r²SCAN gives interstitial F in wurtzite GaN in P63mc (charge +1) (remark: such values missed their lab check) an initial-state N 1s core-level binding-energy shift relative to the perfect crystal, averaged over 2 atoms 3.3 Å from the defect center of 0.48 eV and an initial-state N 1s core-level binding energy shift relative to the pristine crystal for an atom 4.3 Å from the defect center of 0.61 eV.